{"compound": "Ta-Ir-Co compound TaIr2Co", "space_group": "Amm2", "method": "MACE-MPA-0 (machine-learned potential)", "bulk modulus B [GPa]": 319}
{"compound": "TlCaSbBr6", "space_group": "P312", "method": "PET-OMAD-S (machine-learned potential)", "bulk modulus B [GPa]": 15}
{"compound": "Pt-Cu-Al compound PtCu3Al", "space_group": "Imm2", "method": "SevenNet-l3i5 (machine-learned potential)", "bulk modulus B [GPa]": 154}
{"compound": "W2MoGe2Si4", "space_group": "Fmm2", "method": "PET-OMat-S (machine-learned potential)", "bulk modulus B [GPa]": 193}
{"compound": "Co-Ga-Al compound CoGaAl2", "space_group": "Cmcm", "method": "HSE06", "bulk modulus B [GPa]": 116}
{"compound": "Mg2AsBiO6", "space_group": "R3", "method": "MACE-MPA-0 (machine-learned potential)", "bulk modulus B [GPa]": 135}
{"compound": "Co-Pt-Ni compound Co3PtNi2", "space_group": "P2/m", "method": "PET-OMat-S (machine-learned potential)", "bulk modulus B [GPa]": 174}
{"compound": "Mn-Pd-Ni compound Mn4Pd3Ni", "space_group": "I4/mmm", "method": "MACE-MPA-0 (machine-learned potential)", "remark": "doubtful: it relaxed to a cell whose proportions differ from the given one's by over 8%", "bulk modulus B [GPa]": 154}
{"compound": "Ga2TeSe", "space_group": "P-6m2", "method": "PET-OMat-S+D3(BJ) (machine-learned potential)", "bulk modulus B [GPa]": 29}
{"compound": "rhenium boride ReB3", "space_group": "R-3m", "method": "PBEsol", "bulk modulus B [GPa]": 297}
{"compound": "potassium thallium barium bromide KTlBa2Br6", "space_group": "R3", "method": "PET-OMAD-S (machine-learned potential)", "bulk modulus B [GPa]": 15}
{"compound": "SbGa3P2As2", "space_group": "Cm", "method": "GFN1-xTB (tight binding)", "bulk modulus B [GPa]": 62}
{"compound": "Ag-Pd-Zn compound AgPd2Zn", "space_group": "P4/mmm", "system": "started as Cmmm", "method": "r²SCAN", "bulk modulus B [GPa]": 148}
{"compound": "barium gold silver germanide Ba2AuAg3Ge4", "space_group": "P-4m2", "method": "PET-OMAD-S (machine-learned potential)", "bulk modulus B [GPa]": 66}
{"compound": "Pb3Si6C", "space_group": "Imm2", "method": "PET-OMAD-S (machine-learned potential)", "bulk modulus B [GPa]": 67}
{"compound": "MnCo4Ga5", "space_group": "P4/mmm", "method": "PET-OMat-S (machine-learned potential)", "bulk modulus B [GPa]": 151}
{"compound": "C5H8BrIN2OS", "space_group": "P-1", "method": "r2SCAN+D3(BJ)", "bulk modulus B [GPa]": 12}
{"compound": "TlSbF6", "space_group": "R-3", "method": "PET-MAD-S 1.6 (machine-learned potential)", "bulk modulus B [GPa]": 19}
{"compound": "W-Os-Ga compound WOs2Ga", "space_group": "P4/mmm", "method": "MACE-MPA-0 (machine-learned potential)", "bulk modulus B [GPa]": 320}
{"compound": "CsBi2", "space_group": "Fd-3m", "method": "LDA", "bulk modulus B [GPa]": 35}
{"compound": "Sc6GeTe3Se2", "space_group": "C2/m", "system": "on the lattice of Y6GeTe3Se2", "method": "MACE-MPA-0 (machine-learned potential)", "bulk modulus B [GPa]": 33}
{"compound": "AlB7P6As2", "space_group": "P3m1", "method": "MACE-MPA-0 (machine-learned potential)", "bulk modulus B [GPa]": 124}
{"compound": "Be3Hg3SeTe5", "space_group": "P3m1", "method": "PBEsol", "bulk modulus B [GPa]": 49}
{"compound": "rubidium beryllium phosphide RbBeP", "space_group": "P6_3/mmc", "method": "PBEsol", "bulk modulus B [GPa]": 46}
{"compound": "calcium cobalt zinc oxide Ca2CoZnO6", "space_group": "C2/m", "method": "PET-OMat-S (machine-learned potential)", "bulk modulus B [GPa]": 131}
{"compound": "InGaF6", "space_group": "R-3", "method": "SevenNet-l3i5 (machine-learned potential)", "bulk modulus B [GPa]": 28}
{"compound": "Hf-Nb-Ir compound Hf3Nb3Ir2", "space_group": "Pmm2", "method": "PBEsol", "bulk modulus B [GPa]": 200}
{"compound": "cesium beryllium arsenide CsBe4As3", "space_group": "P4/mmm", "method": "r²SCAN", "bulk modulus B [GPa]": 50}
{"compound": "Mg2GeO4", "space_group": "C2/m", "method": "rigid-ion Morse (force field)", "bulk modulus B [GPa]": 144, "experiment": "Mg2GeO4 (phase not stated): bulk modulus 179 GPa"}
{"compound": "Cu-Ag-In compound Cu2AgIn4", "space_group": "R-3m", "method": "HSE06", "bulk modulus B [GPa]": 62}
{"compound": "Au-Zn-Cu compound Au9Zn2Cu", "space_group": "Cmmm", "method": "PBEsol", "bulk modulus B [GPa]": 162}
{"compound": "Bi2InS4Cl", "space_group": "C2/m", "method": "PBEsol", "bulk modulus B [GPa]": 54}